First-principles data

Compound	Space group	Functional	Energy of formation [eV per atom]
tetragonal MgNiO₂	I4/mmm	DFT-HSE06	-2.15